RbSnBr3 (No. 167) was studied in hybrid DFT (HSE06), where its calculated band-gap energy equals 1.51 eV. MgCdCu (No. 129) (cell parameters taken from MgAgCu) was studied in hybrid DFT (HSE06), where its calculated band-gap energy equals 0.00 eV. Within MS2, ordered RbNaS0.5Te0.5 (No. 99) is found to have a calculated band-gap energy of 2.50 eV. Within hybrid DFT (HSE06), W2VC2Si (No. 38) is found to have a calculated band-gap energy of 0.00 eV. Within PBEsol+DMFT, Ta3Pd2 (No. 139) ((001) plane strained biaxially by -2%) is found to have a calculated band-gap energy of 0.00 eV. Pb7Se4Te3 (No. 160) was studied in hybrid DFT (HSE06), where its calculated band-gap energy equals 0.90 eV. CaGeTe2 (No. 166) (3 GPa) was studied in hybrid DFT (HSE06), where its calculated band-gap energy equals 2.06 eV. TiCoCuAl (No. 47) was studied in LAK, where its calculated band-gap energy equals 0.00 eV.